CrGaMnV in F-43m, No. 216 by r2SCAN meta-GGA => solar absorptance of an opaque sample 47 %, T_vis of a 10 nm film 20 %, mean imaginary part of the interband dielectric function from 800 to 2500 nm 29
Cr6RuSi in Pm-3, No. 200 by r2SCAN meta-GGA => solar absorptance of an opaque sample 38 %, T_vis of a 10 nm film 13 %, mean imaginary part of the interband dielectric function from 800 to 2500 nm 59
Bi2CaSn2 in R-3m, No. 166 by r²SCAN+rVV10 => solar absorptance of an opaque sample 42 %, T_vis of a 10 nm film 11 %, hyperbolic bandwidth 0.00 eV, mean imaginary part of the interband dielectric function from 800 to 2500 nm 24
Sn3SeS3 in P21/m by r²SCAN+rVV10 => solar absorptance of an opaque sample 66 %, T_vis of a 10 nm film 42 %, hyperbolic bandwidth 0.00 eV, mean imaginary part of the interband dielectric function from 800 to 2500 nm 2.3
BCo3Hf in Pm-3m, No. 221 by r2SCAN meta-GGA => solar absorptance of an opaque sample 48 %, T_vis of a 10 nm film 20 %, mean imaginary part of the interband dielectric function from 800 to 2500 nm 31
fcc H3Tb by r2SCAN meta-GGA => solar absorptance of an opaque sample 62 %, T_vis of a 10 nm film 34 %, mean imaginary part of the interband dielectric function from 800 to 2500 nm 7.5
MoO4Sn in I41md, No. 109 by r2SCAN meta-GGA => solar absorptance of an opaque sample 81 %, T_vis of a 10 nm film 95 %, hyperbolic bandwidth 0.00 eV, mean imaginary part of the interband dielectric function from 800 to 2500 nm 6.0
BeCuP2Sc in P3m1, No. 156 by r2SCAN meta-GGA => solar absorptance of an opaque sample 56 %, T_vis of a 10 nm film 28 %, hyperbolic bandwidth 0.00 eV, mean imaginary part of the interband dielectric function from 800 to 2500 nm 8.3
AsCuFLa in P4/nmm, No. 129 by r2SCAN meta-GGA => solar absorptance of an opaque sample 63 %, T_vis of a 10 nm film 31 %, hyperbolic bandwidth 0.00 eV, mean imaginary part of the interband dielectric function from 800 to 2500 nm 3.5
CoSi in P21/c, No. 14 by r2SCAN meta-GGA => solar absorptance of an opaque sample 50 %, T_vis of a 10 nm film 24 %, hyperbolic bandwidth 0.00 eV, mean imaginary part of the interband dielectric function from 800 to 2500 nm 24
As5BiLa6 in C2/m, No. 12 by r²SCAN+rVV10 => solar absorptance of an opaque sample 64 %, T_vis of a 10 nm film 46 %, hyperbolic bandwidth 0.00 eV, mean imaginary part of the interband dielectric function from 800 to 2500 nm 9.9
BaNiS3Zr in Cmcm, No. 63 by r2SCAN meta-GGA => solar absorptance of an opaque sample 64 %, T_vis of a 10 nm film 40 %, hyperbolic bandwidth 0.00 eV, mean imaginary part of the interband dielectric function from 800 to 2500 nm 5.4